First-principles data

With HSE06, we obtain for Ba2Sb [Fm-3m] a calculated bandgap energy of 0.00 eV.